Calculations on rhombohedral Sb2 Se2 Te1 (R-3m) (ε_biax = +1% in the (0001) plane) with DFT (LDA) yield a strain energy of 1.374 meV per atom and a direction-averaged in-plane stress σ_ip (positive for tension) of 0.863 GPa.